Calculated properties

Crystal; lab value; Method; Remark; Index of refraction; Double refraction
α-BIBO; refractive index = 1.9518 (at 589 nm, greatest principal value); r²SCAN+D3; of the electrons alone, at long wavelengths; 1.84; 0.164
euclase (BeAlSiO4(OH)); refractive index = 1.655 (euclase, single crystal, at 589 nm, single value), size of the birefringence = 0.02 (euclase, at 589 nm); RPBE; of the electrons alone, at long wavelengths; 1.69; 0.0179
tetragonal scheelite bismuth vanadium tetraoxide; BiVO4 (phase not stated): refractive index = 2.45 (single crystal, at 670 nm, mean refractive index); revPBE; of the electrons alone, at long wavelengths; 2.62; 0.217
cobalt(II) chromite spinel; -; BLYP; of the electrons alone, at long wavelengths; 3.27; 0.000